Calculated properties

monoclinic ZrO2 (space group P21/c), Cr on Zr's site, charge -1, spin 3/2, about C1 symmetry, nucleus: O with 1 Cr at 2.05 Å and 2 Zr at 2.06 to 2.14 Å, 2.05 Å from the atom with the most spin by PBEsol on HSE06 geometries -> isotropic ¹⁷O hyperfine constant A_iso 3.39 MHz, axial component of the ¹⁷O hyperfine tensor, (A∥ − A_iso)/2 1.39 MHz, nuclear quadrupole coupling constant of ¹⁷O -2.67 MHz, atomic spin population (Voronoi partitioning) 0.016 electrons
HfO2 (space group Pca21), C on O's site next to C on O's site, charge -1, spin 1/2, on the O site with 4 Hf at a mean 2.18 Å and the O site with 4 Hf at a mean 2.18 Å, about C1 symmetry, nucleus: O with 4 Hf at 2.12 to 2.22 Å, 2.83 Å from the atom with the most spin by PBEsol on HSE06 geometries (remark: the electron may be partly the host's own) -> isotropic ¹⁷O hyperfine constant A_iso -5.86 MHz, axial component of the ¹⁷O hyperfine tensor, (A∥ − A_iso)/2 -1.62 MHz, nuclear quadrupole coupling constant of ¹⁷O -1.37 MHz, atomic spin population (Voronoi partitioning) 0.012 electrons
alpha-Al2O3 (space group R-3c, no. 167), Hf_Al–Ca_Al center, charge -1, spin 1/2, about C3 symmetry, nucleus: O with 3 Al at 1.83 to 1.97 Å and 1 Hf at 2.06 Å, 2.06 Å from the atom with the most spin, mean of 3 alike by r²SCAN on HSE06 geometries (remark: in a test radical the isotropic part was over 25% off the all-electron value) -> isotropic ¹⁷O hyperfine constant A_iso -2.07 MHz, axial component of the ¹⁷O hyperfine tensor, (A∥ − A_iso)/2 -2.93 MHz
HfZrO4 (space group Pc, no. 7), V_O–Ga_Hf center, polar orthorhombic phase, Hf and Zr in alternate (001) planes, charge -2, spin 1/2, on the O site with 2 Hf and 1 Zr at a mean 2.11 Å, about C1 symmetry, nucleus: O with 1 Hf at 2.02 Å and 2 Zr at 2.03 to 2.11 Å, 5.68 Å from the atom with the most spin by PBEsol on HSE06 geometries -> isotropic ¹⁷O hyperfine constant A_iso -8.80 MHz, axial component of the ¹⁷O hyperfine tensor, (A∥ − A_iso)/2 -1.19 MHz, nuclear quadrupole coupling constant of ¹⁷O -1.03 MHz, atomic spin population (Voronoi partitioning) 0.018 electrons